Simulation summary

With r2SCAN, we obtain for VW3Cr4(110) in P4/mmm (thickness t = 6.3 Å) a mean distance to the nearest neighbour of 2.517 Å, a distance between the film's outermost nuclei of 4.210 Å and a shortest distance between two atoms of 2.471 Å.
With r2SCAN, we obtain for Fe_Pd in A15 V3Pd (dopant: Fe, 25%) a density of states within about 0.4 eV of the Fermi level of 1.066 states/eV per atom.
With r²SCAN+D3(BJ), we obtain for TiN3Cl3 in P-1 (remark: doubtful) a lattice constant b of 6.618 Å.
With r²SCAN+rVV10, we obtain for Ca_Mg (site 1 of 2) in Mg3WPt12 in P4/mmm (1 in every 6 substituted) a substitution energy of 0.04 eV.
With HSE06, we obtain for Cd2OSe(100) in Cmc21 (thickness t = 7.5 Å) an electron affinity of 4.27 eV.
With r2SCAN, we obtain for Co_Ru in WC-type RuB (1 in every 18 substituted) a density of states within about 0.4 eV of the Fermi level of 0.301 states/eV per atom.
With r²SCAN+D3(BJ)-ATM, we obtain for ZrPdGe in Pnma a formation energy of -0.98 eV per atom.
With HSE06, we obtain for a thin (10-10)-oriented layer of CrGe (≈12 Å thick, Ge → Ga substitution at the outermost Ge sites) a work function of 4.47 eV.